Simulation summary

the reaction SiCl4* → SiCl3* + Cl* on Si/Ti-terminated C54-TiSi2(131) (axes a < b < c); rev-vdW-DF2 (remark: not checked against measurements); ΔrE for separately adsorbed species: -2.53 eV
trigonal Al3Ni2 in No. 164, H at a vacancy trap on the Ni sublattice, hydrogen with 2 Al in its first coordination shell; r²SCAN+rVV10 on rescaled r²SCAN geometries (remark: not checked against measurements); Eb of interstitial H to the vacancy (no ZPE, Eb > 0 for attraction): 0.31 eV; vacancy trap binding energy for the hydrogen interstitial (attraction positive, r2SCAN ZPVE included): 0.36 eV